{"compound": "PbSrF₄", "space_group": "R3̄m, no. 166", "system": "+2% biaxial strain in the (0001) plane, other dimensions held", "method": "DFT (PBE)", "electron effective mass m* [m0]": 0.63}
{"compound": "dicobalt silicide", "space_group": "P6₃/mmc, no. 194", "method": "DFT (r2SCAN)", "electronic density of states near the Fermi level (within about 0.2 eV) [states/eV per atom]": 0.780}
{"compound": "Ga₃AlAs₂Sb₂", "space_group": "P1, no. 1", "method": "DFT (PBE)", "lattice parameter a [angstrom]": 4.248, "b-axis lattice constant [angstrom]": 7.335, "c [angstrom]": 7.344, "density ρ [g/cm^3]": 4.847, "avg. NN distance rNN [angstrom]": 2.542}
{"compound": "Ag", "space_group": "Fm-3m", "measured": "bulk modulus = 100.7 GPa (300 K)", "method": "AM05", "bulk modulus [GPa]": 115}